| formula | space group | system | method | remark | result |
|---|---|---|---|---|---|
| ScAl$_{7}$N$_{8}$ | Cm | Mn$_{Sc}$ center, chemically ordered alloy | HSE06 hybrid DFT | this method missed its lab check on levels | emission FWHM at 300 K for electron capture in charge state 0 0.66 eV |
| 2H-molybdenum ditelluride | P6$_{3}$/mmc | Br$_{Te}$ center | HSE06 hybrid DFT | this method missed its lab check on levels | FWHM at 300 K of the luminescence from hole capture by a centre of charge 0 0.23 eV |
| InAl3As4 | P-43m | Si on As's site, an ordered alloy | HSE06 hybrid DFT | not converged with the cell's size; not checked against measurements | emission FWHM at 300 K for electron capture in charge state 0 0.31 eV |
| cubic boron phosphide | - | Ce$_{B}$ center | HSE06 hybrid DFT | not checked against measurements | FWHM at 300 K of the luminescence from hole capture by a centre of charge 0 0.21 eV |
| cubic La2O3 | Ia-3 | N on O's site | HSE06 hybrid DFT | not checked against measurements | emission FWHM at 300 K for electron capture in charge state 0 0.59 eV |
| t-zirconium dioxide | - | Be$_{Zr}$ center | HSE06 hybrid DFT | - | emission FWHM at 300 K for electron capture in charge state +3 0.95 eV |
| wurtzite beryllium oxide | - | Pt$_{i}$ center | DD-RSH-CAM | a lower state may be missing; this method missed its lab check on levels | emission FWHM at 300 K for electron capture in charge state +1 0.86 eV |
| zinc-blende gallium antimonide | - | Rh$_{Ga}$ center | HSE06 hybrid DFT | an unsure finite-size correction; a lower state may be missing | FWHM at 300 K of the luminescence from hole capture by a centre of charge -1 0.21 eV |
| luzonite Ga3AlAs4 | P-43m | Ru on Ga's site, an ordered alloy | DD-RSH-CAM | - | FWHM at 300 K of the luminescence from hole capture by a centre of charge -1 0.26 eV |
| YAG (YAG) | - | Re$_{Y}$ center | HSE06 hybrid DFT | - | emission FWHM at 300 K for electron capture in charge state +2 0.66 eV |
| rhombohedral yttrium oxyfluoride | R$\bar{3}$m | vanadium at the yttrium position | HSE06 hybrid DFT | this method missed its lab check on levels | emission FWHM at 300 K for electron capture in charge state +1 0.89 eV |
| ZrSiO4 | I41/amd | Ru on Si's site | HSE06 hybrid DFT | - | FWHM at 300 K of the luminescence from hole capture by a centre of charge -1 0.69 eV |
| Mg3CdTe4 | P-43m | Hf on Cd's site, an ordered alloy | HSE06 hybrid DFT | - | FWHM at 300 K of the luminescence from hole capture by a centre of charge +1 0.31 eV |
| Ga3AlP4 | P-43m | Ag on Al's site, an ordered alloy | DD-RSH-CAM | - | emission FWHM at 300 K for electron capture in charge state -1 0.25 eV |
| Al₈SbAs₇ | F-43m | Bi-for-Al substitution, an ordered alloy, on the 16e site with 4 As neighbours at a mean 2.48 Å | HSE06 hybrid DFT | - | emission FWHM at 300 K for electron capture in charge state +1 0.22 eV |
| wurtzite CdSe | P63mc | Ir on Cd's site | DD-RSH-CAM | - | emission FWHM at 300 K for electron capture in charge state +1 0.36 eV |
| In$_{3}$AlAs$_{4}$ | P$\bar{4}$3m | Ir$_{Al}$ center, chemically ordered alloy | DD-RSH-CAM | - | FWHM at 300 K of the luminescence from hole capture by a centre of charge 0 0.21 eV |
| GaAl7N8 | Cm | B on Ga's site, an ordered alloy | DD-RSH-CAM | - | emission FWHM at 300 K for electron capture in charge state +1 0.74 eV |
| HfZrO4 | Cmmm | Cu on Hf's site | HSE06 hybrid DFT | this method missed its lab check on levels | FWHM at 300 K of the luminescence from hole capture by a centre of charge -3 0.69 eV |
| zinc-blende ZnSe | F-43m | Rh on Zn's site | HSE06 hybrid DFT | - | FWHM at 300 K of the luminescence from hole capture by a centre of charge -1 0.34 eV |
| InAlP$_{2}$ | P$\bar{4}$m2 | Ru$_{i}$ center | HSE06 hybrid DFT | a lower state may be missing; this method missed its lab check on levels | emission FWHM at 300 K for electron capture in charge state +1 0.29 eV |
| Zn$_{4}$SeS$_{3}$ | P$\bar{4}$3m | Pt$_{i}$ center, chemically ordered alloy | HSE06 hybrid DFT | a lower state may be missing; a charge may not be stable; this method missed its lab check on levels | emission FWHM at 300 K for electron capture in charge state +1 0.33 eV |
| cubic cadmium telluride | - | Sb$_{Te}$ center | HSE06 hybrid DFT | not checked against measurements | emission FWHM at 300 K for electron capture in charge state 0 0.28 eV |
| 2H-molybdenum diselenide | P6$_{3}$/mmc | Ag$_{Mo}$ center | HSE06 hybrid DFT | a charge may not be stable | FWHM at 300 K of the luminescence from hole capture by a centre of charge -2 0.17 eV |
| InAl$_{3}$P$_{4}$ | P$\bar{4}$3m | vanadium at the indium position, chemically ordered alloy | HSE06 hybrid DFT | this method missed its lab check on levels | FWHM at 300 K of the luminescence from hole capture by a centre of charge -1 0.26 eV |
| zinc-blende gallium phosphide | F$\bar{4}$3m | Pb$_{Ga}$ center | DD-RSH-CAM | a charge may not be stable; this method missed its lab check on levels | FWHM at 300 K of the luminescence from hole capture by a centre of charge 0 0.28 eV |
| Ga$_{7}$AlAs$_{8}$ | F$\bar{4}$3m | Cr$_{Al}$ center, chemically ordered alloy | HSE06 hybrid DFT | this method missed its lab check on levels | emission FWHM at 300 K for electron capture in charge state 0 0.20 eV |
| 2H-tungsten diselenide | P6$_{3}$/mmc | Cr$_{W}$ center | DD-RSH-CAM | this method missed its lab check on levels | FWHM at 300 K of the luminescence from hole capture by a centre of charge -1 0.16 eV |
| tetragonal perovskite BTO | - | Pt$_{Ba}$ center | HSE06 hybrid DFT | the perfect host is probably unstable at 0 K | emission FWHM at 300 K for electron capture in charge state +1 0.70 eV |
| hexagonal cadmium sulphide | - | Pb$_{Cd}$ center | HSE06 hybrid DFT | - | emission FWHM at 300 K for electron capture in charge state +1 0.42 eV |
| cubic zinc sulphide | - | Ge$_{Zn}$ center | DD-RSH-CAM | a charge may not be stable | FWHM at 300 K of the luminescence from hole capture by a centre of charge +1 0.52 eV |
| C-type dysprosia | - | vanadium at the dysprosium position, at the 24d position, 6 × O at ⟨d⟩ = 2.28 Å | DD-RSH-CAM | this method missed its lab check on levels | emission FWHM at 300 K for electron capture in charge state +1 0.85 eV |